| Crystal | Space group | Case | Method | Remark | Result |
|---|---|---|---|---|---|
| Pt3AgCa2 | R-3m | - | LDA | - | DOS within ~0.2 eV of E_F 0.572 states/eV per atom |
| GaAu2Cd | P6_3/mmc | - | LDA | - | DOS within ~0.2 eV of E_F 0.202 states/eV per atom |
| Bi4Hf5 | I4/m | under biaxial strain of +1.6% in the (001) plane | r2SCAN+rVV10 | - | DOS within ~0.2 eV of E_F 0.842 states/eV per atom |
| Fe2AuPdNi4 | P4/mmm | - | BEEF-vdW | - | DOS within ~0.2 eV of E_F 0.987 states/eV per atom; spin polarization around the Fermi energy -70.07 %; largest local spin magnetic moment μ_spin 3.028 μ_B; MAE (positive for easy axis) -0.045 meV/atom; magnetocrystalline anisotropy constant K (K > 0 for an easy axis) -0.600 MJ/m³; orbital moment of the most magnetic element 0.062 μ_B |
| NiCu3Al | I4mm | - | LDA | - | DOS within ~0.2 eV of E_F 0.431 states/eV per atom |
| Al2PdCaGe | I4mm | - | r2SCAN | - | DOS within ~0.2 eV of E_F 0.228 states/eV per atom |
| B11 TiAg | P4/nmm | +0.8% uniaxial strain along [110] | r2SCAN | - | DOS within ~0.2 eV of E_F 0.400 states/eV per atom; energy difference ΔE with respect to the unstrained lattice 0.263 meV/atom; axial stress under uniaxial loading (tensile positive) 0.587 GPa |
| PtRhMo2 | Cmmm | [100]–[010] shear strain: +6.75% | PBEsol | - | DOS within ~0.2 eV of E_F 0.766 states/eV per atom; Fermi velocity averaged over the Fermi surface 4.451 10⁵ m/s; energy difference ΔE with respect to the unstrained lattice 42.64 meV/atom; shearing stress 13.84 GPa |
| ZnPt4Fe | P4/mmm | - | HSE06 | - | DOS within ~0.2 eV of E_F 0.354 states/eV per atom; spin polarization around the Fermi energy -19.88 %; largest local spin magnetic moment μ_spin 3.570 μ_B |
| Al5Ni3PtIr | P4mm | - | LDA | - | DOS within ~0.2 eV of E_F 0.336 states/eV per atom |
| VTiGe2 | Pmm2 | (100)-plane biaxial strain: +3%, cell clamped out of plane | LAK | - | DOS within ~0.2 eV of E_F 0.621 states/eV per atom; Fermi velocity averaged over the Fermi surface 4.477 10⁵ m/s |
| BiInAu3Ni | P3m1 | - | PBEsol | doubtful: it relaxed to a cell whose proportions differ from the given one's by over 8% | DOS within ~0.2 eV of E_F 0.379 states/eV per atom |
| SnHfMoS6 | P3m1 | at 2 GPa | rev-vdW-DF2 | - | DOS within ~0.2 eV of E_F 0.209 states/eV per atom |
| AlAg7 | Fmmm | [010]–[100] shear strain: +4.5% | AM05 | - | DOS within ~0.2 eV of E_F 0.286 states/eV per atom |
| GaAlMn2N | P4/mmm | cell parameters taken from Mn2RuGaN | PBEsol | - | DOS within ~0.2 eV of E_F 0.778 states/eV per atom; spin polarization around the Fermi energy -20.63 %; largest local spin magnetic moment μ_spin 1.385 μ_B; MAE (positive for easy axis) 0.014 meV/atom; magnetocrystalline anisotropy constant K (K > 0 for an easy axis) 0.199 MJ/m³; orbital moment of the most magnetic element 0.010 μ_B |
| Fe2BeSi | Fm-3m | cell parameters taken from CoFe2Si | r2SCAN | - | DOS within ~0.2 eV of E_F 1.100 states/eV per atom; Fermi velocity averaged over the Fermi surface 3.215 10⁵ m/s; spin polarization around the Fermi energy -68.43 %; largest local spin magnetic moment μ_spin 2.213 μ_B |
| monoclinic Pt3Si | - | under biaxial strain of +1.5% in the (001) plane | r2SCAN | - | DOS within ~0.2 eV of E_F 0.201 states/eV per atom; energy difference ΔE with respect to the unstrained lattice 5.393 meV/atom; mean in-plane stress σ_∥ (positive = tensile) 3.782 GPa |
| Hf2GeSi2 | P4/mbm | - | LAK | - | DOS within ~0.2 eV of E_F 0.621 states/eV per atom |
| Ru3Mo | Pmm2 | -1% uniaxial deformation along [010] | TASK | - | DOS within ~0.2 eV of E_F 0.840 states/eV per atom; Fermi velocity averaged over the Fermi surface 4.948 10⁵ m/s |
| FeIr8 | I4/mmm | - | r2SCAN | - | DOS within ~0.2 eV of E_F 0.887 states/eV per atom; spin polarization around the Fermi energy 13.43 %; isotropic shear modulus μ (Hill approximation) 204.7 GPa; aggregate Young's modulus Y (VRH) 512.0 GPa; C11 641.0 GPa; C12 150.5 GPa |
| Ni2CuIn5 | Imm2 | at 12 GPa | r2SCAN | - | DOS within ~0.2 eV of E_F 0.361 states/eV per atom |
| Co2B3 | P63/mmc | - | HSE06 | - | DOS within ~0.2 eV of E_F 0.349 states/eV per atom |
| Hg2InGa4 | C2/m | - | optB88-vdW | - | DOS within ~0.2 eV of E_F 0.409 states/eV per atom |
| W2Ta | Fd-3m | - | r2SCAN+rVV10 | - | DOS within ~0.2 eV of E_F 0.766 states/eV per atom |